We ran HSE06+D3 on monoclinic InAl2Se3 [C2/m] and found that its mean electron mass is 0.33 m_e.